ωB97M-V/C-PCM//B3LYP-D4 predicts that the aqueous cleavage of the Si-Si bond of SiHF-Si on an edge of a ten-atom cage cut from silicon and capped with H, as on a (100) face (a cluster model of silicon) by F⁻ (3 further explicit waters, etchant at 1 mol/L, associative path) (remark: this method missed its lab check; B3LYP-D4 and ωB97M-V disagree, so the saddle may be misplaced) has a Gibbs energy barrier at 25 °C (largest rise from the reactants or any minimum reached first) of 42.8 kJ/mol and a log10 of the Eyring rate per bond in s⁻¹ (25 °C, 1 mol/L of etchant) of 5.3.
HSE06 (partly with r2SCAN force constants) + T-matrix and Boltzmann transport predicts that C on As's site in zinc-blende AlAs (space group F-43m) (charge -1, no free-carrier scattering) (remark: the same calculation in r2SCAN missed its lab check on dopants that give free carriers; the defect's scattering is probably a little low) has a lattice thermal conductivity at 300 K (1e17 defects/cm³) of 99.9 W/(m K), a lattice thermal conductivity at 300 K (1e18 defects/cm³) of 98.0 W/(m K), a lattice thermal conductivity at 300 K (1e19 defects/cm³) of 84.3 W/(m K), a lattice thermal conductivity at 300 K (1e20 defects/cm³) of 47.3 W/(m K) and a lattice thermal conductivity at 300 K (1e21 defects/cm³) of 17.8 W/(m K).
RPBE//rev-vdW-DF2 predicts that BHOC(CH3)(CHC(CH3)(O))* on Ir(211) (remark: the same calculation in rev-vdW-DF2 missed its lab check) has a formation energy (against BH3(g), H2O(g), CH4(g) and H2(g)) of 3.63 eV.
r2SCAN gives an O atom (bonded to 1 In and 2 Ga; 2.83 Å from the defect) at interstitial H (charge -1; as H on metal; nearest metals In at 2.0 Å, In at 2.0 Å, Zn at 2.4 Å, Zn at 2.9 Å and In at 3.1 Å) in low-density amorphous InGaZnO4 (5.53 g/cm³) (remark: such values missed their lab check; a learned potential made the glass; usually not the lowest form at this charge) a quadrupole coupling C_Q of ¹⁷O of 5.73 MHz and a field-gradient asymmetry η of 0.18.
PBEsol (partly with r2SCAN force constants) + T-matrix predicts that Zn in an interstitial position (Zn_i) in 4H-SiC (4H structure, net charge +2) (remark: not checked against measurements; the defect's scattering is probably a little low; a weak resonance can come from the cell's size) has a resonant phonon-scattering frequency of 5.1 THz.
ωB97X-D3(BJ) gives gaseous C2F5I⁻ (doublet, anion of: pentafluoroiodoethane) a shortest C-F bond length of 1.339 Å, a longest C-F bond length of 1.367 Å, a C-C distance of 1.519 Å and a C-I bond length of 2.824 Å.
transition-state theory on rev-vdW-DF2//r2SCAN+rVV10 gives MoCl5 adsorbed on a full inhibitor layer of acetylacetone (enol) (bound by Hacac → C5H7O2* + ½ H2; 2.7 per nm²) on clean (111) surface of copper (slab cell with a surface area of 1.48 nm²) (remark: not checked against measurements; the inhibitors move aside, over an unknown barrier; with estimated vibrations) a Arrhenius activation energy of molecular desorption (400 °C) of 2.85 eV, a log10 of the rate constant of molecular desorption in s⁻¹ (250 °C) of -9.7, a log10 of the rate constant of molecular desorption in s⁻¹ (400 °C) of -3.6 and a log10 of the rate constant of molecular desorption in s⁻¹ (550 °C) of 0.3.
PBEsol Born charges gives the cell's unreacted O-H bonds (4, held in place) around the step O-H* + SiHCl3 → O-SiHCl2* + HCl on SiO2 (amorphous, surface OH: 4.1 nm⁻²) (A_cell = 1.5 nm²) (remark: not checked against measurements; one small patch, and a learned potential made the glass; the product may have lower forms; rough, from few k-points) a summed infrared intensity of their stretches (after the step, field normal to the surface) of 37 km/mol.
RPBE//rev-vdW-DF2 predicts that the dissociation of adsorbed PF3 into adsorbed PF2 and F on the Al/Rh-terminated RhAl(110) surface has an activation barrier from the adsorbed reactant of 1.02 eV and an energy of the transition state relative to the gas-phase reactant of -0.17 eV.
LDA gives AbA/CaC/AbA/BaB-stacked 4-layer MoSe2 (stacking order: bottom → top, anions: uppercase) (remark: not checked against measurements; the LDA lacks long-range dispersion) an interlayer binding energy (per interface) of 13.12 meV/Å².
r2SCAN+rVV10 predicts that the reaction Mo(NMe2)4 → Mo(NMe2)3* + NMe2* (Mo(NMe2)4 = tetrakis(dimethylamido)molybdenum) at a full inhibitor layer of bis(dimethylamino)dimethylsilane (bound by SiMe2(NMe2)2 → SiC6H17N2* + ½ H2; 2.0 per nm²) on bare Mo(110) (1.54 nm² cell) (remark: an unconfirmed saddle; its electronic state is in doubt; the inhibitors move aside, over an unknown barrier) has a Bader charge of the reacting N atom at the transition state of -1.15 e.
r2SCAN on r2SCAN+rVV10 geometries predicts that a Si atom (bonded to 4 O) of intact adsorbed Si(OEt)4 on pristine rhodium (111) substrate (coverage 1.01 × 10¹⁴ cm⁻²) (remark: the hole is probably overscreened in this small cell) has a Bader charge of Si (with the core hole, counting its charge) of 3.35 e and an adsorbate's gain of Bader electrons with the core hole (which overstates the charge transfer) of 0.47.
r2SCAN predicts that O-site N in amorphous In-Ga mixed oxide ([In]:[Ga] = 3:1) (at an O site with original In–O bond lengths of 2.06, 2.07 and 2.10 Å, EF at the CBM, referenced to ½N2 and ½O2) (remark: a learned potential made the glass; not checked against measurements, and a related check on crystals missed; one site in one model; in a larger cell the conduction band may take its electrons) has a formation energy (charge -1) of 5.06 eV.
rev-vdW-DF2 gives Ti(N(CH3)2)3Cp adsorbed on Al-terminated Al3Ti(110) a zero-point energy change on adsorption of 0.08 eV, a net Bader charge on the adsorbate of -0.24 e, a work function change on adsorption (one adsorbate per 1.87 nm²) of -1.08 eV and a highest harmonic wavenumber of the adsorbate of 3153 cm-1.
a collision-limit estimate on ωB97M(2)//PBE0-D3(BJ) predicts that the gas-phase reaction Ru(EtCp)Et(CO)2 → RuEt(CO)2 + EtCp (remark: not checked against measurements; far from the other functionals) has a log10 of an upper bound on the high-pressure rate constant in s⁻¹ (200 °C) of -24.5, a log10 of an upper bound on the high-pressure rate constant in s⁻¹ (300 °C) of -16.5 and a log10 of an upper bound on the high-pressure rate constant in s⁻¹ (400 °C) of -10.9.
r2SCAN+rVV10 gives the etch step *AlCl + *Cl → AlCl2(g) (the Al is an adatom, and takes Cl from the terrace) on NiAl(110) with 1.1 Cl per nm² on its terrace (0.92 nm² cell) a zero-point correction to the activation barrier of -0.01 eV.
PBEsol ΔSCF on HSE06 geometries predicts that a Si atom (bonded to 4 O at 1.56 to 1.67 Å; 4.1 Å from the defect's centre; 0.4 Å into the amorphous SiO2 from the interface) at interstitial O (charge 0; 1.3 Å into the amorphous SiO2 from the interface) in a stack of orthorhombic HfO2(100) on amorphous SiO2 (remark: atoms' shifts narrowly missed their lab check; one small model of the interface; the frozen core made Si's shifts 12% too large in test molecules) has a core-level Si 2p binding-energy shift (relative to the same atom without the defect) of 0.02 eV, an initial-state part of the Si 2p shift (relative to the same atom without the defect) of 0.01 eV and a final-state (screening) part of the Si 2p shift (relative to the same atom without the defect) of 0.01 eV.
rev-vdW-DF2 predicts that gaseous ZnC6H14O, the monomer of Zn4(OtBu)4(Et)4 (from the crystal with space group P-1, 2 formula units per primitive cell, an ordered model of a disordered crystal) has a dipole moment of 1.45 D.
HSE06 gives Y3Rh2Si3 (space group Cmcm, No. 63) (r2SCAN-optimized geometry with lattice parameters a < b < c) a mean Fermi velocity of 3.43 ×10⁵ m/s.
r2SCAN with HSE06 band edges predicts that Li at the Si position (Li_Si) in zinc-blende Ge0.5Si0.5 (growth conditions chosen to minimise the dopant's formation energy, chemical potentials of -0.6 eV (Li) and 0 eV (Si) referenced to the elements) (remark: not checked against measurements) has a formation energy with Fermi level at valence band top (charge 0) of 3.01 eV and a formation energy with Fermi level at valence band top (charge -2) of 3.98 eV.
r2SCAN ΔSCF on HSE06+D3(BJ) geometries gives a W atom (bonded to 6 S at 2.39 to 2.40 Å; 3.1 Å into the monolayer WS2 from the interface) in a stack of amorphous HfO2/monolayer WS2 stack (remark: atoms' shifts narrowly missed their lab check; one small model of the interface) a core-level W 4f binding-energy shift (relative to the mean line inside the monolayer WS2) of 0.00 eV.
r2SCAN + T-matrix and Boltzmann transport gives Ga at the Zr position (Ga_Zr) in m-ZrO2 (q = -1, defect density 1×10²⁰ cm⁻³, RTA at 300 K, without phonon-carrier scattering) (remark: this method missed its lab check on dopants that give free carriers; the defect's scattering is probably a little low; the host's anharmonic force constants fit less well than usual) a phonon frequency (below which 50% of the heat is carried) of 2.7 THz and a phonon mean free path (below which 50% of the heat is carried) of 23 nm.
HSE06 ΔSCF predicts that the mean line of the regular Si atoms inside the amorphous SiO2 in a stack of SiO2/Si0.25Ge0.75(001) with the substrate at its relaxed lattice constant (remark: one small model of the interface; the alloy is an ordered stand-in; includes this model's interface dipole) has a core-level Si 2p binding energy (from the valence band maximum of Si0.25Ge0.75, calibrated to one measured line) of 103.90 eV.
BEEF-vdW on rev-vdW-DF2 geometries gives an ordered monolayer of the thiol C12H10S (R-SH → RS* + ½ H2, R = biphenyl-4-yl) on bare TiN(100) (4.48 molecules per nm², 2 per cell) (remark: this kind of calculation missed its lab check; such changes were mostly too negative) a change in work function on coating of 0.80 eV.
rev-vdW-DF2//r2SCAN+rVV10 predicts that the etch reaction NiCl2(s) + CO(g) → NiCl2(CO)(g) of bulk NiCl2 (space group R-3m) (remark: only r2SCAN+rVV10 has a lab check's verdict; another spin state is close in energy) has an overall reaction energy per atom removed of 1.18 eV.
DD-r2SCAN gives the H-vacancy pair (H_i–V_Hf) in ordered Hf0.5Zr0.5O2 (space group Pc, No. 7) (atomically ordered alloy, global-minimum geometry for each charge state q) (remark: not checked against measurements) a transition level above valence band (-1/-3) of 1.94 eV, a pressure coefficient of the transition level's height above the valence band (-1/-3) of 7 meV/GPa and a pressure coefficient of the transition level's depth below the conduction band (-1/-3) of 7 meV/GPa.
r2SCAN molecular dynamics gives one impact of a neutral 50 eV Ar atom on bare Si(100), with buckled dimers (p(2×2)) (incident at 30° from the normal, on a line that passes 0.40 Å from Si 0.7 Å below the top and 1.33 Å from Si 1.4 Å below the top, slab at 0 K, at the moment of the greatest force on the projectile) (remark: one trajectory, not a mean) a force on the projectile of 81.7 eV/Å, a distance from the projectile to the nearest Si atom of 1.35 Å and a kinetic energy of the projectile of 22.46 eV.
r2SCAN ΔSCF on r2SCAN+rVV10 geometries gives a C atom (bonded to 3 H and Si; one of 5 alike) of intact adsorbed SiMe3(NHSiMe3) on pristine tungsten (110) substrate (coverage 0.88 × 10¹⁴ cm⁻²) (remark: not checked against measurements; at best metastable, as a reacted form is lower) an initial-state part of the C 1s shift (relative to C bonded to 3 H and Si in gaseous SiMe3(NHSiMe3), after adding the adsorbate-free surface's work function) of 1.71 eV.
HSE06 gives ZrO2 in the tetragonal P42/nmc phase with 3.12% carbon substitution on the cation sublattice (zero external stress, random alloy modelled by one Zr31CO64 SQS) (remark: the same calculation in r2SCAN+rVV10 missed its lab check; the tetragonal cell is distorted, and is tetragonal only on average; the cell is held, and may deform if free) a mean static permittivity (at fixed strain) of 33.6, a lowest principal static permittivity (at fixed strain) of 19.8, a middle principal static permittivity (at fixed strain) of 37.6 and a highest principal static permittivity (at fixed strain) of 43.3.
PBE0-D3(BJ)/SMD//B3LYP-D4 with no outer waters gives the aqueous conversion of [VO2(C2H4NO2)(H2O)] (distorted trigonal bipyramidal, singlet, ligand bound by 1 amine N and 1 carboxyl O) to [VO2(C2H4NO2)(H2O)2] (octahedral, singlet, ligand bound by 1 amine N and 1 carboxyl O) (balanced by liquid water; ligand, in any protonation state: glycinate) (remark: not checked against measurements) a standard Gibbs energy change at 25 °C of 18.8 kJ/mol.
r2SCAN+rVV10 predicts that Fe on Os(0001) in pseudomorphic registry (2 ML thick) has a work function of 4.44 eV, a shortest distance from the first layer to substrate Os of 2.61 Å, a Bader charge per atom of the first layer of 0.23 e, a magnitude of the top layer's Hirshfeld spin moment per atom of 3.02 μB and a top layer's d-band centre relative to the Fermi level of -1.31 eV.
RPBE gives Cl incorporated on the Al sublattice in cubic Pt-Al compound PtAl (space group P2$_1$3) (remark: not checked against measurements) a formation energy relative to that of Cl's most stable site (extreme Pt-rich limit, where a native defect costs no energy) of 0.00 eV, a formation energy relative to that of Cl's most stable site (extreme Al-rich limit, where a native defect costs no energy) of 2.74 eV and a formation energy relative to that of Cl's most stable site (chemical potentials midway between their two extremes) of 0.97 eV.